| Crystal | Space group | Case | Method | Remark | Result |
|---|---|---|---|---|---|
| amorphous form of Ga₂O₃ | - | O atom (bonded to 3 Ga; 3.94 Å from the defect) at interstitial H (charge -1; as H on metal; nearest metals Ga at 1.6 Å, Ga at 1.8 Å, Ga at 2.8 Å, Ga at 2.9 Å and Ga at 3.0 Å) | r2SCAN meta-GGA | such values missed their lab check; a learned potential made the glass; usually not the lowest form at this charge | ¹⁷O C_Q 6.44 MHz; asymmetry parameter η of the electric field gradient tensor 0.10 |
| aqueous oxidation of the Si-H bond of Si-H on the dimer of a nine-atom cage cut from Si(100) and capped with H (a cluster model of silicon) by H2O2 with F⁻ | - | microsolvated by 3 additional waters, 1 M etchant with its components preassociated, oxidation via a stepwise route | B3LYP-D4/C-PCM | this method missed its lab check | Gibbs energy change at 25 °C on going from the structure at the foot of the ωB97M-V barrier to the one at its top 117.6 kJ mol⁻¹ |
| aluminum nitride | - | iridium substituting for aluminum (IrAl), charge -1, spin 3/2, about C3v symmetry, nucleus: Al with 4 N at 1.85 to 1.90 Å, 3.2 Å from the atom with the most spin, mean of 3 alike | HSE06 hybrid DFT | - | aluminum-27 nuclear quadrupole coupling eQV_zz/h -2.91 MHz; ηQ 0.42; spin-up minus spin-down electron count in the atom's Voronoi cell 0.011 electrons; s-projected spin magnetization within the atom's PAW sphere 0.001 electrons; p-orbital spin population in the atom's PAW sphere 0.001 electrons; d-orbital spin population in the atom's PAW sphere 0.003 electrons |
| monoclinic hafnium dioxide | P2₁/c | pair made of magnesium substituting for hafnium and a lithium interstitial defect (Mg_{Hf}–Liᵢ), charge 0, spin 1/2, about C1 symmetry, nucleus: O with 1 Li at 2.01 Å, 2 Hf at 2.03 to 2.13 Å and 1 Mg at 2.07 Å, 2.68 Å from the atom with the most spin | PBEsol on HSE06 geometries | this charge is never the stable one; the sign means little, as η is near 1 | quadrupolar coupling constant χ of oxygen-17 -1.29 MHz |
| reaction Ni(CO)* → Ni* + CO* on Ni-terminated δ-Ni2Si(100) (axes b < a < c) precovered with 5.7 CO per nm² | - | periodic surface cell of 1.05 square nanometres | RPBE//rev-vdW-DF2 | the surface itself rearranges; no saddle, and the path may rise further | ΔE_max of the proposed path vs. adsorbed reactant 0.90 eV |
| lead zirconium oxide | Pbam | scandium substituting for zirconium (ScZr), chemical potentials referenced to the elemental phases | r2SCAN with HSE06 band edges | not checked against measurements | formation energy for EF in the middle of the band gap 0.74 eV; q minimizing the formation energy E_f(q) at EF = Eg/2 above the VBM -1 e |
| CF/Si(100)-(2×1) with OH and H on opposite ends of each dimer and every OH on the same side of the row | - | coverage 0.85 per nm², reacted: its C on 2 Si, inserted into a surface bond, and in the surface 1 Si-Si bond opened | r2SCAN+rVV10 | not checked against measurements; the surface is metastable, as it has a lower form; other products may be lower | reactive chemisorption energy, gas-phase reference (negative = exothermic) -3.62 eV |
| Si₃H₈(a) → SiH₃SiH₂SiH₂(a) + H(a) on Si-terminated t-MoSi₂(112) predosed to a coverage of 6.5 Br atoms/nm² | - | periodic surface cell of 1.24 square nanometres | rev-vdW-DF2 | not checked against measurements; the surface itself rearranges; the layer rearranges into a higher form than its reference, and a lower one may exist; the layer has a lower arrangement that the search missed | reaction energy with each species adsorbed separately -0.03 eV |
| intermetallic AuAl | P2₁/m | pair made of an oxygen interstitial defect and a missing aluminum atom (Oᵢ–V_{Al}), Al vacancy at Wyckoff 2e, nearest Au neighbor at 2.59 Å, β = 92° | LAK + defect scattering theory | not checked against measurements; only metastable, as the same atoms are lower as a pair | orientationally averaged specific residual resistivity (dilute limit) 29.9 μΩ cm per at.% |
| hexagonal La₂O₃(0001) hydroxylated to 10.0 OH groups/nm² | - | O atom (in C6H17HfN2O; bonded to H and Hf, and to La of the surface; accepting an H bond from O) of the adsorbed product of the step O-Hf(NEtMe)3* + H2O → O-Hf(NEtMe)2(OH)* + HNEtMe (earlier: Hf(NEtMe)4 binds at O-H and loses NEtMe as HNEtMe), adsorption density 0.83 nm⁻² | PBEsol ΔSCF on r2SCAN+rVV10 geometries | its lab check passed, but had no case like this; one of several forms of this termination; the surface is metastable, as it has a lower form; the product may have lower forms; a little less sure, as it converged slowly | binding energy Eb of the oxygen 1s level with respect to the vacuum level of the surface without adsorbates (calibrated to one measured line) 534.88 eV |
| TaF₅* dissociation to TaF₄* + F* on the (110) face of Al-terminated Al₃Ta carrying 2.9 C₂H₅ per nm² | - | periodic surface cell of 1.4 square nanometres | harmonic transition-state theory on RPBE//rev-vdW-DF2 | - | log10(kf/s⁻¹) at 200 °C 12.4; log10(kf/s⁻¹) at 300 °C 12.5; log10(kf/s⁻¹) at 400 °C 12.5; common logarithm of the rate constant of the back reaction in s⁻¹ per site, at 300 °C and unit coverages 9.9; log10(reaction probability per collision from the gas) at 300 °C, site blocking by the layer ignored -0.6 |
| gas-phase protolysis Pt(MeCp)(CH3)3 + (CH3)3CNH2 → Pt((CH3)3CNH)(MeCp)(CH3)2 + CH4 | - | - | ωB97X-D3(BJ) | - | Pt–C interatomic distance for the bond that reacts in the first reactant 2.05 angstrom; Mayer bond order of the reacting Pt-C bond in the first reactant 0.95; net charge on the Pt atom in reactant 1 by Hirshfeld partitioning 0.49 e; internuclear distance of the reacting H–N bond in the second reactant 1.02 angstrom; MBO of the reacting H–N bond in reactant 2 0.99 |
| Pca2₁ HfO₂ with La on 6.25% and Nb on 6.25% of the cation sites | - | epitaxial constraint: polar phase (001), biaxial strain +2%, orientation of lowest energy for this phase, 1 SQS, Hf₂₈La₂Nb₂O₆₄ | r2SCAN+rVV10 | not checked against measurements | energy difference from the polar Pca2_1 film, E − E_film(Pca2_1) -11.3 meV per formula unit |
| reduced-density amorphous InGaZnO₄ (ρ = 5.53 g cm⁻³) | - | O atom (neighbours Ga at 1.90 Å (which has 4 O), Ga at 1.94 Å (5 O), Zn at 2.12 Å (5 O), In at 2.17 Å (6 O)), defect-free quenched configuration #5, spectral broadening 1 eV, measured ZnO peak used as the energy calibration standard | LAK with a full core hole on r2SCAN geometries | such values missed their lab check; a learned potential made the glass | oxygen K-edge XAS onset (0.25 Mb cross-section threshold) 532.53 eV; E_centroid (O K-edge XAS, 528–548 eV) 538.92 eV; energy position of peak 1 of 2 in the O K-edge X-ray absorption near-edge structure 534.4 eV; O K-edge absorption peak energy (2nd of 2 peaks) 543.6 eV |
| fluorine-covered rutile GeO₂(110) carrying 5.6 terminally bound and 5.6 bridge-bonded F per nm², onto which 1.9 HF per nm² have been adsorbed | - | removal of one surface atom as H2O(g), in-plane supercell area: 1.07 nm2 | HSE06//r2SCAN+rVV10 | not checked against measurements; an upper bound; sensitive to the slab's thickness | removal energy of the most easily removed site found, with surface species providing any ligands 2.07 eV |
| a-In-Zn-O (cation ratio In:Zn = 5:1) | - | Zn atom (bonded to 4 O; 2.97 Å from the defect) at an O vacancy holding two H (charge 0; as two H on metals; the missing O was bonded to 2 In and 1 Zn; nearest metals Zn at 2.0 Å, In at 2.2 Å, In at 2.5 Å, Zn at 2.7 Å and In at 3.5 Å) | r2SCAN meta-GGA | such values missed their lab check; a learned potential made the glass; includes a lasting rearrangement of the glass | ⁶⁷Zn quadrupole coupling C_Q (eQV_zz/h) -20.5 MHz; asymmetry parameter η of the electric field gradient tensor 0.89 |
| O interstitial near the interfaces of a ZrO₂/SiO₂/Si(001) gate stack | - | 2.3 Å into the amorphous SiO2 from interface 3, the second interface of SiO2 with ZrO2, bonded to 1 O + 1 Si at charge 0 | HSE06 hybrid DFT | one site in one model | net spin magnetic moment in charge state 0 0.00 μ_B; length of the shortest bond formed by the O atom, with O, in the 0 charge state 1.427 angstrom; net atomic charge on the O atom from IAO population analysis, charge state 0 -0.48 e |
| N vacancy with added H near the interface of Si₃N₄ on the polar faces of GaN | - | 6.0 Å from the Si₃N₄/N-face GaN(0001̄) interface (interface 2), on the GaN side | HSE06 hybrid DFT | one site in one model; the passivant doesn't stay bonded at the defect; not checked against measurements | EB for H relative to H_i 4.9 Å into GaN (EF at GaN VBM, EB > 0 bound) -0.76 eV; ΔEb (positive if bound) with respect to H_i 4.9 Å deep in the GaN, EF at midgap(GaN) -0.11 eV |
| the reaction AlH2(CH3)* → AlH(CH3)* + H* on Al/Cu-terminated η2-CuAl(001) (axes b < c < a) | - | - | rev-vdW-DF2 | - | Al-H bond length in the transition state (breaking bond) 2.45 angstrom; ν‡ (magnitude of the imaginary frequency, fixed slab) 346 cm^-1; total net Bader charge of the adsorbed species in the TS geometry -0.10 e; E_ZPE(TS) − E_ZPE(IS) -0.07 eV |
| hexagonal boron nitride | - | pair made of carbon substituting for nitrogen and silicon substituting for boron (CN–SiB), at the measured lattice, charge +1, spin 1/2, about Cs symmetry, nucleus: Si with 3 N at 1.67 to 1.94 Å and 1 C at 1.74 Å, part of the defect, 1.74 Å from the atom with the most spin | HSE06 hybrid DFT | the isotropic part lacks core polarization | A_iso(²⁹Si) 38.0 MHz; anisotropic ²⁹Si hyperfine constant b (A∥ = a + 2b) -4.28 MHz |
| bare tetragonal SrTiO3(001), TiO2-ended | - | ordered monolayer of the phosphonic acid C6H7O3P (R-PO(OH)2 → RPO3H* + H*, R = phenyl, H* on a surface anion) | BEEF-vdW on rev-vdW-DF2 geometries | this kind of calculation missed its lab check; at one density or more, not every molecule is bonded to the surface; at one density or more, protons moved, so the layer isn't quite the equation's product | optimal packing density among 2.2, 3.3 and 4.95 (lowest energy per molecule) 3.30 molecules/nm² |
| carbon | Fd3̄m | pair made of a magnesium substitutional and an oxygen substitutional (MgC–OC), q = +1, S = 3/2, approximate Cs symmetry | PBEsol on HSE06 geometries | such values missed their lab check; the ground state is unsure; not corrected for spin contamination | spin-spin contribution to the zero-field splitting D -663 MHz; magnitude of the transverse zero-field splitting from dipolar spin-spin coupling alone 171 MHz |
| O vacancy in the vicinity of the a-Al₂O₃/a-ZrO₂ interface | - | 0.1 Å into the amorphous Al2O3 from interface 1, total charge +2, reaction: H in the O vacancy + H on a nearby anion → the vacancy + H2 | r2SCAN meta-GGA | one path at one site in one model; may include a change elsewhere in the stack; only H's modes are counted, with one too many at the saddle; not checked against measurements | zero-point vibrational energy (ZPVE) correction to the forward barrier height, with H -0.075 eV; zero-point energy correction to the forward activation energy, with deuterium -0.053 eV; ZPE correction to the reverse activation energy (H) 0.013 eV; ZPE correction to the reverse activation energy (D) 0.009 eV; zero-point energy contribution to ΔE of reaction, with hydrogen -0.087 eV; reaction-energy shift from zero-point motion for ²H -0.062 eV |
| (110)-oriented ZnF₂ surface | - | ligand transfer F* + HCOOH → HCOO* + HF, which hands HCOO to a top Zn atom (originally bonded to 5 F), in-plane supercell area: 1.65 nm2 | transition-state theory on ωB97M-V//r2SCAN+rVV10 | r2SCAN+rVV10 missed its lab check on barriers; the products lie above the transition state | log10 of the rate constant (s⁻¹) from the adsorbed state at 150 °C 2.2; log10 of the rate constant (s⁻¹) from the adsorbed state at 250 °C 4.0; log10 of the rate constant (s⁻¹) from the adsorbed state at 350 °C 5.3 |
| monolayer H-WTe₂ on a monolayer of polar Ga₂S₃ isostructural with α-In₂Se₃ | - | 1×1 on 1×1 cells, the polar layer strained to fit, the polar layer's dipole away from H-WTe2, which lies on its sixfold side | rev-vdW-DF2 | not checked against measurements; rough, as the gap is nearly or fully closed | vacuum-aligned VBM (upper-side vacuum) -4.937 eV; vacuum-aligned CBM (top-side vacuum reference) -4.810 eV |
| the gas-phase abstraction Nb(CH3)3Cl2 + H → Nb(CH2)(CH3)2Cl2 + H2 | - | - | ωB97M-V//ωB97X-D3(BJ) | - | κ_Eck at 100 °C for the highest-lying TS 3.5; κ_Eck at 200 °C for the highest-lying TS 2.1; κ_Eck at 300 °C for the highest-lying TS 1.7; κ_Eck at 400 °C for the highest-lying TS 1.5 |
| amorphous In-Ga oxide (In:Ga = 2:1) | - | In atom (bonded to 4 O and 1 H; to 5 O without the defect; 1.82 Å from the defect) at an O vacancy with one H 4.3 Å away (charge -1; as H on metal; the missing O was bonded to 2 In and 1 Ga; the metals nearest to the vacant site are In at 1.8 Å, In at 2.0 Å, In at 2.2 Å, In at 2.3 Å and In at 3.8 Å) | HSE06 on r2SCAN geometries | such values missed their lab check, which had only other elements; a learned potential made the glass; it may ionize in a larger cell; metals trap two of the electrons, and in HSE06 such forms are almost never as stable as charge +1 | QCC C_Q for In-115 -147 MHz |
| reaction Ti(CH3CH(CH3)O)4* → Ti(CH3CH(CH3)O)3* + CH3CH(CH3)O* on Si-terminated C54-TiSi2(111) precovered with 7.7 CH3 per nm² | - | periodic surface cell of 1.82 square nanometres | rev-vdW-DF2 | the surface itself rearranges; the layer rearranges into a higher form than its reference, and a lower one may exist; a lower path, on which other bonds change too, may exist | Ti-O bond length in the transition state (breaking bond) 2.12 angstrom; ν‡ (magnitude of the imaginary frequency, fixed slab) 42 cm^-1; total net Bader charge of the adsorbed species in the TS geometry -0.24 e; E_ZPE(TS) − E_ZPE(IS) 0.04 eV |
| titanium diboride | P6/mmm | F bound to the Ti vacancy | RPBE on rescaled r2SCAN geometries | not checked against measurements | log₁₀(N_vac/N_host) for a trapped F fraction of 0.5 at T = 100 °C -42.9; log₁₀(N_vac/N_host) for a trapped F fraction of 0.5 at T = 400 °C -24.3; log₁₀(N_vac/N_host) for a trapped F fraction of 0.5 at T = 800 °C -15.8 |
| O vacancy in the vicinity of the a-SiO₂/a-La₂O₃ interface | - | layer: amorphous SiO₂, distance from interface 1: 4.4 Å, bonded atoms: 2 Si, Fermi level: VBM of a-La₂O₃, reference: O₂ molecules | HSE06 hybrid DFT | one site in one model; includes a wider rearrangement of the stack; not converged with the cell's size; an unsure charge correction; not checked against measurements | formation energy for a defect charge of +2 0.91 eV; formation energy for a defect charge of +1 3.01 eV |
| magnesium aluminum oxide spinel | Fd3̄m | vanadium substituting for magnesium | DD-RSH-CAM | - | r_min(V–O), charge state q = 0 2.01 angstrom; displacement of V from the lattice site in charge state 0 0.03 angstrom; r_min(V–O), charge state q = -1 1.99 angstrom; displacement of V from the lattice site in charge state -1 0.30 angstrom |
| amorphous 1:2:1 indium-gallium-zinc oxide | - | nearest metal to an H on metal at interstitial H (charge -1) | LAK ΔSCF on r2SCAN geometries | not checked against measurements; a learned potential made the glass; most sites include a lasting rearrangement of the glass; most sites probably have a lower form | Ga 2p binding energy shift scatter (1σ, 15 sites where the selected atom is Ga) 0.33 eV; Zn 2p binding energy shift scatter (1σ, 12 sites where the selected atom is Zn) 0.28 eV |